compound & case & method & remark & result \\
\hline
bare Mo(110) & reaction C4H11OSi* → CH3* + C3H8OSi* at a full inhibitor layer of methoxytrimethylsilane (bound by SiMe3(OMe) → SiC4H11O* + ½ H2; 2.6 per nm²), 1.54 nm² cell & transition-state theory on optB88-vdW//r²SCAN+rVV10 & r2SCAN+rVV10 missed its lab check on layers' densities and losses; a higher saddle may lie on the way; other bonds change too; with estimated vibrations & Arrhenius activation energy of the forward reaction (250 °C) 0.87 eV; log10 of the rate constant of the forward reaction in s⁻¹ (250 °C) 4.5; log10 of the forward rate per site in s⁻¹, ignoring the reverse reaction (250 °C) 4.5 \\
clean Pt(111) surface & reaction C4H10O3P* → C4H9O3P + H* at a full inhibitor layer of butylphosphonic acid (bound by BuPO3H2 → PC4H10O3* + ½ H2; 4.8 per nm²), in-plane cell area 1.67 nm² & transition-state theory on r²SCAN+rVV10 & this method missed its lab check on layers' densities and losses; the reference surface relaxed to a lower form & Arrhenius activation energy of the forward reaction (250 °C) 0.73 eV; log10 of the prefactor of the forward reaction in s⁻¹ (250 °C) 13.2; log10 of the rate constant of the forward reaction in s⁻¹ (250 °C) 6.2; log10 of the reverse rate constant in s⁻¹ (250 °C) 10.2 \\
non-crystalline SiO$_2$ with 4.1 surface OH groups per square nanometer & reaction C7H5O2* + H* → PhCOOH at a full inhibitor layer of benzoic acid (bound by PhCOOH + OH* → C7H5O2* + H2O; 3.4 per nm²), in-plane cell area 1.45 nm² & transition-state theory on r²SCAN+rVV10 & this method missed its lab check on layers' densities and losses; an unconfirmed saddle; one patch of a glass that a learned potential made; the slab has a lower form; with estimated vibrations & Arrhenius activation energy of the forward reaction (250 °C) 0.95 eV; log10 of the prefactor of the forward reaction in s⁻¹ (250 °C) 13.5; log10 of the rate constant of the forward reaction in s⁻¹ (250 °C) 4.4; log10 of the reverse rate constant in s⁻¹ (250 °C) 11.8 \\
model of the native oxide film on cobalt, wurtzite CoO(0001) with bridging OH at a surface density of 5.7 nm⁻² & reaction C4H9O3P* + H* → C4H10 + O3P* at a full inhibitor layer of butylphosphonic acid (bound by BuPO3H2 → PC4H10O3* + H*; 2.8 per nm²), in-plane cell area 1.40 nm² & transition-state theory on rev-vdW-DF2//r²SCAN+rVV10 & r2SCAN+rVV10 missed its lab check on layers' densities and losses; other bonds change too; this method nearly closes the oxide's gap & Arrhenius activation energy of the forward reaction (250 °C) 2.74 eV; log10 of the rate constant of the forward reaction in s⁻¹ (250 °C) -12.5 \\
clean W(110) surface & reaction C5H15N2Si* → CH3* + C4H12N2Si* at a full inhibitor layer of tris(dimethylamino)(methyl)silane (bound by SiMe(NMe2)3 → SiC5H15N2* + C2H6N*; 1.3 per nm²), in-plane cell area 1.48 nm² & transition-state theory on optB88-vdW//r²SCAN+rVV10 & r2SCAN+rVV10 missed its lab check on layers' densities and losses; a higher saddle may lie on the way; with estimated vibrations & Arrhenius activation energy of the forward reaction (250 °C) 1.13 eV; log10 of the rate constant of the forward reaction in s⁻¹ (250 °C) 2.0; log10 of the forward rate per site in s⁻¹, ignoring the reverse reaction (250 °C) 2.0 \\
non-crystalline HfO$_2$ with 6.7 surface OH groups per square nanometer & reaction C7H8N* + H* → toluidine at a full inhibitor layer of p-toluidine (bound by toluidine + OH* → C7H8N* + H2O; 4.2 per nm²), in-plane cell area 1.19 nm² & transition-state theory on HSE06-D3(BJ)//r²SCAN+rVV10 & r2SCAN+rVV10 missed its lab check on layers' densities and losses; one patch of a glass that a learned potential made & Arrhenius activation energy of the forward reaction (250 °C) 0.57 eV; log10 of the rate constant of the forward reaction in s⁻¹ (250 °C) 7.5; log10 of the reverse rate constant in s⁻¹ (250 °C) 11.1; Arrhenius activation energy of desorption of the gaseous product (250 °C) 1.06 eV; log10 of the rate constant of desorption of the gaseous product in s⁻¹ (250 °C) 8.8 \\
TiN (100), bare & reaction CH3O3S* → CH3O2S* + O* at a full inhibitor layer of methanesulfonic acid (bound by MeSO3H → CH3SO3* + ½ H2; 5.6 per nm²), in-plane cell area 1.78 nm² & transition-state theory on r²SCAN+rVV10 & this method missed its lab check on layers' densities and losses; with estimated vibrations & Arrhenius activation energy of the forward reaction (250 °C) 2.01 eV; log10 of the prefactor of the forward reaction in s⁻¹ (250 °C) 13.8; log10 of the rate constant of the forward reaction in s⁻¹ (250 °C) -5.6; log10 of the forward rate per site in s⁻¹, ignoring the reverse reaction (250 °C) -5.6 \\
bare NiSi(010), in the setting Pnma, whose b is the shortest axis & reaction C4H9S* → C4H8 + SH* at a full inhibitor layer of butanethiol (bound by BuSH → C4H9S* + H*; 4.4 per nm²), 1.13 nm² cell & transition-state theory on optB88-vdW//r²SCAN+rVV10 & r2SCAN+rVV10 missed its lab check on layers' densities and losses; the slab has a lower form; with estimated vibrations & Arrhenius activation energy of the forward reaction (250 °C) 1.28 eV; log10 of the rate constant of the forward reaction in s⁻¹ (250 °C) 1.2; log10 of the reverse rate constant in s⁻¹ (250 °C) 8.8; Arrhenius activation energy of desorption of the gaseous product (250 °C) 0.66 eV; log10 of the rate constant of desorption of the gaseous product in s⁻¹ (250 °C) 10.8 \\
amorphous Si3N4 with 4.3 NH2 and 4.3 NH per nm² & reaction C9H22NO3Si* → C9H20O3Si + NH2* at a full inhibitor layer of (3-aminopropyl)triethoxysilane (bound by APTES → SiC9H22NO3* + H*; 1.7 per nm²), 1.16 nm² cell & transition-state theory on r²SCAN+rVV10 & this method missed its lab check on layers' densities and losses; its edge-sharing tetrahedra may be unusually reactive; one patch of a glass that a learned potential made; the slab has a lower form & Arrhenius activation energy of the forward reaction (250 °C) 2.76 eV; log10 of the prefactor of the forward reaction in s⁻¹ (250 °C) 12.5; log10 of the rate constant of the forward reaction in s⁻¹ (250 °C) -14.1; log10 of the reverse rate constant in s⁻¹ (250 °C) -11.0; Arrhenius activation energy of desorption of the gaseous product (250 °C) 1.07 eV; log10 of the prefactor of desorption of the gaseous product in s⁻¹ (250 °C) 19.8 \\
bare Cu(111) & reaction C3H4F3S* → C3H4F3* + S* at a full inhibitor layer of CF3C2H4SH (bound by CF3C2H4SH → C3H4SF3* + ½ H2; 6.1 per nm²), 1.48 nm² cell & transition-state theory on optB88-vdW//r²SCAN+rVV10 & r2SCAN+rVV10 missed its lab check on layers' densities and losses; a structure isn't fully relaxed; with estimated vibrations & Arrhenius activation energy of the forward reaction (250 °C) 1.37 eV; log10 of the rate constant of the forward reaction in s⁻¹ (250 °C) -0.1; log10 of the forward rate per site in s⁻¹, ignoring the reverse reaction (250 °C) -0.1 \\
clean (001) surface of C54-TiSi$_2$ & reaction C4H9S* → C4H9* + S* at a full inhibitor layer of butanethiol (bound by BuSH → C4H9S* + H*; 5.1 per nm²), in-plane cell area 1.57 nm² & transition-state theory on rev-vdW-DF2//r²SCAN+rVV10 & r2SCAN+rVV10 missed its lab check on layers' densities and losses; the slab has a lower form; with estimated vibrations & Arrhenius activation energy of the forward reaction (250 °C) 0.96 eV; log10 of the rate constant of the forward reaction in s⁻¹ (250 °C) 4.4; log10 of the forward rate per site in s⁻¹, ignoring the reverse reaction (250 °C) 4.4 \\
bare Ru(0001) & reaction 2 PC8H18O3* → P2C16H34O5* + H2O* at a full inhibitor layer of octylphosphonic acid (bound by OctPO3H2 → PC8H18O3* + ½ H2; 5.7 per nm²), 1.57 nm² cell & transition-state theory on rev-vdW-DF2//r²SCAN+rVV10 & r2SCAN+rVV10 missed its lab check on layers' densities and losses; the reference surface relaxed to a lower form; with estimated vibrations & Arrhenius activation energy of the forward reaction (250 °C) 1.71 eV; log10 of the rate constant of the forward reaction in s⁻¹ (250 °C) -2.8; log10 of the forward rate per site in s⁻¹, ignoring the reverse reaction (250 °C) -2.8 \\
non-crystalline Al$_2$O$_3$ with 7.2 surface OH groups per square nanometer & reaction C7H5O2* + H* → PhCOOH at a full inhibitor layer of benzoic acid (bound by PhCOOH + OH* → C7H5O2* + H2O; 4.5 per nm²), in-plane cell area 1.11 nm² & transition-state theory on optB88-vdW//r²SCAN+rVV10 & r2SCAN+rVV10 missed its lab check on layers' densities and losses; one patch of a glass that a learned potential made; the saddle may be that of another motion; the slab has a lower form & Arrhenius activation energy of the forward reaction (250 °C) 1.19 eV; log10 of the rate constant of the forward reaction in s⁻¹ (250 °C) 2.0; log10 of the reverse rate constant in s⁻¹ (250 °C) 11.6 \\
hydroxylated wurtzite ZnO(0001), with 5.6 bridging OH per nm² & reaction C3H9OSi* + H* → C3H10OSi at a full inhibitor layer of (dimethylamino)trimethylsilane (bound by SiMe3(NMe2) + H* → SiC3H9* + C2H7N; 2.8 per nm²), 1.44 nm² cell & transition-state theory on rev-vdW-DF2//r²SCAN+rVV10 & r2SCAN+rVV10 missed its lab check on layers' densities and losses; the polar slab has an unscreened field; the saddle may be that of another motion & Arrhenius activation energy of the forward reaction (250 °C) 1.37 eV; log10 of the rate constant of the forward reaction in s⁻¹ (250 °C) 0.1; log10 of the reverse rate constant in s⁻¹ (250 °C) 9.3 \\